Simulation summary

Q: What does DFT (r2SCAN) give for a Li_Ir center in IrSi [Pnma]?
A: The partial charge on lithium from Bader analysis is 0.84 e, the magnetic moment on the Li atom is 0 μB, the defect relaxation volume is 0.5 Å3, the d_min(Li-Si) is 2.42 angstrom and the d_min(Li-Ir) is 2.70 angstrom.